{"formula": "one Sb atom on free-standing pristine monolayer 1H-MoSe2", "xc": "RPBE on r2SCAN+rVV10 geometries", "remark": "the same calculation in r2SCAN+rVV10 missed its lab check", "binding energy (at its deepest site, against the free atom, positive if bound) [eV]": -0.07, "energy relative to the free atom (at the transition state for passing through) [eV]": 4.93}
{"formula": "Cu", "sg": "Fm-3m", "case": "Ag-F pair (Ag on Cu's site and F on Cu's site), 108-site supercell", "xc": "r2SCAN meta-GGA", "remark": "this method missed its lab check on indium's pairs in Cu and Ag", "binding energy (of the most stable configuration found, positive if they attract) [eV]": 0.191}
{"formula": "one Pd atom on free-standing monolayer 1T-HfSe2 with one Se vacancy in the upper face", "xc": "RPBE on r2SCAN+rVV10 geometries", "remark": "the same calculation in r2SCAN+rVV10 missed its lab check", "binding energy (at its deepest site, against the free atom, positive if bound) [eV]": 3.89, "energy relative to the free atom (at the transition state for passing through) [eV]": -2.03, "energy relative to an adatom on the pristine sheet (at its deepest site) [eV]": -1.42, "energy relative to an adatom on the pristine sheet (at the transition state for passing through) [eV]": 0.44}
{"formula": "Al", "sg": "Fm-3m", "case": "Ti-O pair (Ti on Al's site and interstitial O), 108-site supercell, 4.33 Å apart, sharing 1 host neighbour, O beside 4 Al", "xc": "RPBE on rescaled r2SCAN geometries", "remark": "not checked against measurements; takes r2SCAN's k-mesh correction, which is too large for this functional; the interaction reaches far, so further shells and periodic images may matter", "binding energy (positive if they attract) [eV]": 0.100}